LAK on r2SCAN geometries run on amorphous In-Zn-O with In:Zn = 1:3, Zn atom (bonded to 4 O; 2.67 Å from the defect) at an O vacancy with one H 3.2 Å away (charge -1; as H on metal; the missing O was bonded to 4 Zn; the metals nearest to the vacant site are Zn at 1.5 Å, Zn at 1.6 Å, Zn at 2.0 Å, Zn at 2.7 Å and Zn at 3.2 Å) (remark: such values missed their lab check; a learned potential made the glass; it may ionize in a larger cell; metals trap two of the electrons, and in HSE06 such forms are almost never as stable as charge +1) finished: C_Q (e²qQ/h) of ⁶⁷Zn = 30.5 MHz
LAK on r2SCAN geometries run on amorphous In-Ga-Zn-O (In:Ga:Zn = 2:1:1), Zn atom (bonded to 5 O; to 4 O without the defect; 3.57 Å from the defect) at an O vacancy (charge 0; the missing O was bonded to 3 In and 1 Zn; nearest metals In at 1.8 Å, Zn at 2.1 Å, In at 2.3 Å, In at 2.3 Å and Ga at 3.3 Å) (remark: such values missed their lab check; a learned potential made the glass) finished: C_Q (e²qQ/h) of ⁶⁷Zn = -29.2 MHz